ScLuAs$_2$O$_8$ (No. 119), strained +3% in shear between [001] and [100]
functional: HSE06+BSE
remark: doubtful
E$_b$ (lowest direct exciton): 0.663 eV
BSE refractive index at 589 nm: 1.975

Hf$_3$SiO$_8$ (No. 215), lattice parameters set to Hf$_3$GeO$_8$ values
functional: HSE06+BSE
E$_b$ (lowest direct exciton): 0.717 eV
lowest bright exciton energy: 5.268 eV
BSE refractive index at 589 nm: 2.195

Ta$_2$AlLuO$_8$ (No. 44), lattice parameters set to ScAlTa$_2$O$_8$ values
functional: HSE06+BSE
remark: doubtful
E$_b$ (lowest direct exciton): 0.456 eV
BSE refractive index at 589 nm: 2.245

TaPO5 (P4/nmm)
functional: HSE06+BSE
E$_b$ (lowest direct exciton): 1.299 eV
lowest bright exciton energy: 5.154 eV
BSE refractive index at 589 nm: 2.080

strontium scandate (SrSc$_2$O$_4$) (No. 40)
functional: HSE06+BSE
E$_b$ (lowest direct exciton): 0.713 eV
BSE refractive index at 589 nm: 1.895

CsRbSb2F8 (C2)
functional: HSE06+BSE
E$_b$ (lowest direct exciton): 1.668 eV
lowest bright exciton energy: 4.011 eV
BSE refractive index at 589 nm: 1.702

copper(I) hexafluorophosphate (CuPF$_6$) (No. 225)
functional: HSE06+BSE
E$_b$ (lowest direct exciton): 2.192 eV

β-lutetium pyrosilicate, (100)-plane biaxial strain: -3%
functional: HSE06+BSE
remark: doubtful
E$_b$ (lowest direct exciton): 1.011 eV
lowest bright exciton energy: 5.404 eV
BSE refractive index at 589 nm: 1.859
experiment: Lu2Si2O7 (C2/m): refractive index 1.74 (Ce-doped)

Hf$_3$Sr$_2$O$_8$ (No. 12), under 1.5 GPa
functional: G0W0+BSE
E$_b$ (lowest direct exciton): 0.937 eV
lowest bright exciton energy: 5.994 eV
BSE refractive index at 589 nm: 1.935

magnesium titanate (MgTiO$_3$) (No. 155), lattice parameters set to MgHfO$_3$ values
functional: HSE06+BSE
E$_b$ (lowest direct exciton): 0.496 eV
lowest bright exciton energy: 2.542 eV

WMoNaK$_3$O$_8$ (No. 156), uniaxial strain ∥ [11-20]: +0.5%
functional: HSE06+BSE
E$_b$ (lowest direct exciton): 3.235 eV
lowest bright exciton energy: 4.149 eV
BSE refractive index at 589 nm: 1.730

CaC2-type strontium carbide, (110)-plane biaxial strain: -1.2%
functional: HSE06+BSE
E$_b$ (lowest direct exciton): 0.734 eV
BSE refractive index at 589 nm: 2.008